{"formula": "clean Si(001)-2×1", "case": "reaction SiH2I2(g) → SiH2I* + I* (dissociative adsorption; the two halves go to neighbouring atoms of two dimers in one row) at whichever two nearby dimer atoms give the lowest path (bare Si and bare Si), 2.36 nm² cell", "xc": "rev-vdW-DF2//r²SCAN+rVV10", "remark": "not checked against measurements", "precursor-state adsorption energy before reaction (negative = bound) [eV]": -0.77, "reaction energy for the lowest-energy site found, from separated reactants to product [eV]": -2.80}